Computed values

formula & symmetry & method & result \\
\hline
CsCd4Sb3 & P4/mmm & r²SCAN+rVV10 & intraband plasma frequency 0.65 eV; square root of the mean-square Fermi velocity 2.56 ×10⁵ m/s; bulk resistivity × electron mean free path 405 ×10⁻¹⁶ Ω m²; minimum plasma frequency 0.14 eV; maximum plasma frequency 0.79 eV; figure of merit ρλ along the optimal transport axis 280 ×10⁻¹⁶ Ω m² \\
Rh₃La₄ & R-3m & r2SCAN & intraband plasma frequency 3.09 eV; square root of the mean-square Fermi velocity 5.21 ×10⁵ m/s; bulk resistivity × electron mean free path 28.6 ×10⁻¹⁶ Ω m²; minimum plasma frequency 2.65 eV; maximum plasma frequency 3.29 eV; figure of merit ρλ along the optimal transport axis 25.5 ×10⁻¹⁶ Ω m² \\
RhFe₅ & Cmmm & r2SCAN & intraband plasma frequency 4.99 eV; square root of the mean-square Fermi velocity 4.95 ×10⁵ m/s; bulk resistivity × electron mean free path 13.0 ×10⁻¹⁶ Ω m²; minimum plasma frequency 4.14 eV; maximum plasma frequency 5.46 eV; figure of merit ρλ along the optimal transport axis 11.1 ×10⁻¹⁶ Ω m² \\
Al₄Cu₃Ni & P4/mmm & r2SCAN & intraband plasma frequency 6.01 eV; square root of the mean-square Fermi velocity 8.97 ×10⁵ m/s; bulk resistivity × electron mean free path 13.1 ×10⁻¹⁶ Ω m²; minimum plasma frequency 5.50 eV; maximum plasma frequency 6.25 eV; figure of merit ρλ along the optimal transport axis 12.4 ×10⁻¹⁶ Ω m² \\
PdSrBa & P3m1 & r²SCAN+rVV10 & intraband plasma frequency 2.04 eV; square root of the mean-square Fermi velocity 4.08 ×10⁵ m/s; bulk resistivity × electron mean free path 51.4 ×10⁻¹⁶ Ω m²; minimum plasma frequency 1.98 eV; maximum plasma frequency 2.16 eV; figure of merit ρλ along the optimal transport axis 44.3 ×10⁻¹⁶ Ω m² \\
Pd₄Sc₃ & R-3 & r2SCAN & intraband plasma frequency 3.10 eV; square root of the mean-square Fermi velocity 3.77 ×10⁵ m/s; bulk resistivity × electron mean free path 20.6 ×10⁻¹⁶ Ω m²; minimum plasma frequency 3.00 eV; maximum plasma frequency 3.15 eV; figure of merit ρλ along the optimal transport axis 20.4 ×10⁻¹⁶ Ω m² \\
PaNiCaS₄ & P2₁/m & r2SCAN & intraband plasma frequency 2.02 eV; square root of the mean-square Fermi velocity 3.78 ×10⁵ m/s; bulk resistivity × electron mean free path 45.9 ×10⁻¹⁶ Ω m²; minimum plasma frequency 0.23 eV; maximum plasma frequency 3.48 eV; figure of merit ρλ along the optimal transport axis 15.6 ×10⁻¹⁶ Ω m² \\
Zr₄Sb₃ & I-43d & r2SCAN & intraband plasma frequency 2.54 eV; square root of the mean-square Fermi velocity 2.85 ×10⁵ m/s; bulk resistivity × electron mean free path 22.9 ×10⁻¹⁶ Ω m² \\
PuSeS & P2₁/c & r2SCAN & intraband plasma frequency 2.29 eV; square root of the mean-square Fermi velocity 2.37 ×10⁵ m/s; bulk resistivity × electron mean free path 37.4 ×10⁻¹⁶ Ω m²; minimum plasma frequency 0.38 eV; maximum plasma frequency 3.11 eV; figure of merit ρλ along the optimal transport axis 22.9 ×10⁻¹⁶ Ω m² \\
Sn₂AuBaGe & I4mm & r2SCAN & intraband plasma frequency 4.61 eV; square root of the mean-square Fermi velocity 10.6 ×10⁵ m/s; bulk resistivity × electron mean free path 25.8 ×10⁻¹⁶ Ω m²; minimum plasma frequency 2.13 eV; maximum plasma frequency 5.44 eV; figure of merit ρλ along the optimal transport axis 19.1 ×10⁻¹⁶ Ω m² \\
pentlandite-type RhCo₈S₈ & - & r2SCAN & intraband plasma frequency 2.01 eV; square root of the mean-square Fermi velocity 2.87 ×10⁵ m/s; bulk resistivity × electron mean free path 35.6 ×10⁻¹⁶ Ω m² \\
AgY & Pnma & r2SCAN & intraband plasma frequency 2.88 eV; square root of the mean-square Fermi velocity 3.11 ×10⁵ m/s; bulk resistivity × electron mean free path 20.4 ×10⁻¹⁶ Ω m²; minimum plasma frequency 2.32 eV; maximum plasma frequency 3.30 eV; figure of merit ρλ along the optimal transport axis 15.1 ×10⁻¹⁶ Ω m² \\
RuCuZnGa & Pmmm & r2SCAN & intraband plasma frequency 5.55 eV; square root of the mean-square Fermi velocity 6.61 ×10⁵ m/s; bulk resistivity × electron mean free path 11.3 ×10⁻¹⁶ Ω m²; minimum plasma frequency 4.78 eV; maximum plasma frequency 6.18 eV; figure of merit ρλ along the optimal transport axis 9.80 ×10⁻¹⁶ Ω m² \\
Pd₂Ca₃P₄ & C2/m & r2SCAN & intraband plasma frequency 3.47 eV; square root of the mean-square Fermi velocity 5.12 ×10⁵ m/s; bulk resistivity × electron mean free path 24.4 ×10⁻¹⁶ Ω m²; minimum plasma frequency 1.81 eV; maximum plasma frequency 4.79 eV; figure of merit ρλ along the optimal transport axis 15.5 ×10⁻¹⁶ Ω m² \\
AlAuAgCu & F-43m & r2SCAN & intraband plasma frequency 8.85 eV; square root of the mean-square Fermi velocity 13.5 ×10⁵ m/s; bulk resistivity × electron mean free path 8.47 ×10⁻¹⁶ Ω m² \\
ZnLaGe & P6₃/mmc & r2SCAN & intraband plasma frequency 1.97 eV; square root of the mean-square Fermi velocity 3.23 ×10⁵ m/s; bulk resistivity × electron mean free path 44.6 ×10⁻¹⁶ Ω m²; minimum plasma frequency 1.51 eV; maximum plasma frequency 2.16 eV; figure of merit ρλ along the optimal transport axis 35.7 ×10⁻¹⁶ Ω m² \\
Sn₄Pt₃MnBa₂ & P-4m2 & r2SCAN & intraband plasma frequency 3.79 eV; square root of the mean-square Fermi velocity 5.45 ×10⁵ m/s; bulk resistivity × electron mean free path 19.4 ×10⁻¹⁶ Ω m²; minimum plasma frequency 2.35 eV; maximum plasma frequency 4.34 eV; figure of merit ρλ along the optimal transport axis 14.8 ×10⁻¹⁶ Ω m² \\
MoTi₄C₅ & R-3m & r2SCAN & intraband plasma frequency 3.73 eV; square root of the mean-square Fermi velocity 5.14 ×10⁵ m/s; bulk resistivity × electron mean free path 19.4 ×10⁻¹⁶ Ω m²; minimum plasma frequency 3.46 eV; maximum plasma frequency 3.86 eV; figure of merit ρλ along the optimal transport axis 17.7 ×10⁻¹⁶ Ω m² \\
Co₃Sm₂Ge₅ & Ibam & r2SCAN & intraband plasma frequency 2.62 eV; square root of the mean-square Fermi velocity 2.92 ×10⁵ m/s; bulk resistivity × electron mean free path 23.1 ×10⁻¹⁶ Ω m²; minimum plasma frequency 2.49 eV; maximum plasma frequency 2.74 eV; figure of merit ρλ along the optimal transport axis 22.4 ×10⁻¹⁶ Ω m² \\
IrLaO₅ & P-1 & r2SCAN & intraband plasma frequency 0.40 eV; square root of the mean-square Fermi velocity 0.88 ×10⁵ m/s; bulk resistivity × electron mean free path 313 ×10⁻¹⁶ Ω m²; minimum plasma frequency 0.31 eV; maximum plasma frequency 0.47 eV; figure of merit ρλ along the optimal transport axis 268 ×10⁻¹⁶ Ω m² \\
SnIr₂Mg₈ & Immm & r2SCAN & intraband plasma frequency 3.81 eV; square root of the mean-square Fermi velocity 5.86 ×10⁵ m/s; bulk resistivity × electron mean free path 21.1 ×10⁻¹⁶ Ω m²; minimum plasma frequency 3.02 eV; maximum plasma frequency 4.27 eV; figure of merit ρλ along the optimal transport axis 16.2 ×10⁻¹⁶ Ω m² \\
Sn₂GaCa₆ & P-62m & r2SCAN & intraband plasma frequency 2.58 eV; square root of the mean-square Fermi velocity 5.26 ×10⁵ m/s; bulk resistivity × electron mean free path 40.3 ×10⁻¹⁶ Ω m²; minimum plasma frequency 0.31 eV; maximum plasma frequency 4.44 eV; figure of merit ρλ along the optimal transport axis 13.6 ×10⁻¹⁶ Ω m² \\
ordered Ta₀.₂₅Nb₀.₇₅Mo₂ & Immm & r2SCAN & intraband plasma frequency 6.75 eV; square root of the mean-square Fermi velocity 8.29 ×10⁵ m/s; bulk resistivity × electron mean free path 9.49 ×10⁻¹⁶ Ω m²; minimum plasma frequency 6.43 eV; maximum plasma frequency 6.92 eV; figure of merit ρλ along the optimal transport axis 9.08 ×10⁻¹⁶ Ω m² \\
Mn₈CaS₁₆ & P-3m1 & r²SCAN+rVV10 & intraband plasma frequency 1.78 eV; square root of the mean-square Fermi velocity 3.08 ×10⁵ m/s; bulk resistivity × electron mean free path 51.8 ×10⁻¹⁶ Ω m²; minimum plasma frequency 0.85 eV; maximum plasma frequency 2.09 eV; figure of merit ρλ along the optimal transport axis 38.1 ×10⁻¹⁶ Ω m² \\